DFT results

Y₁₂Co₆In (Im3̄, cubic) was studied in r²SCAN, where its average Bader volume of Y equals 20.2 Å³, its average Bader volume of Co equals 26.4 Å³ and its average Bader volume of In equals 47.9 Å³.
Within r²SCAN, LiBaUN₃ (P2₁/m, monoclinic) is found to have a number of 5p electrons per barium atom in filled states of 5.9, a band center ε_5p − E_VBM of occupied Ba states of -12.71 eV, a number of 6d electrons per uranium atom in filled states of 2.1, a band center ε_6d − E_VBM of occupied U states of -3.03 eV, a number of 5f electrons per uranium atom in filled states of 2.7 and a band center ε_5f − E_VBM of occupied U states of -1.64 eV.